crystal  space group  theory  result
Sc4CBr4Cl  No. 12  r2SCAN+rVV10  mean atoms-in-molecules (AIM) basin volume for Sc 11.2 Å³; mean atoms-in-molecules (AIM) basin volume for C 19.4 Å³; mean atoms-in-molecules (AIM) basin volume for Br 30.8 Å³; mean atoms-in-molecules (AIM) basin volume for Cl 27.5 Å³
C8H10BrNO  P-1  r2SCAN+rVV10  mean atoms-in-molecules (AIM) basin volume for C 9.9 Å³; mean atoms-in-molecules (AIM) basin volume for H 4.9 Å³; mean atoms-in-molecules (AIM) basin volume for O 16.7 Å³; mean atoms-in-molecules (AIM) basin volume for N 12.9 Å³; mean atoms-in-molecules (AIM) basin volume for Br 40.4 Å³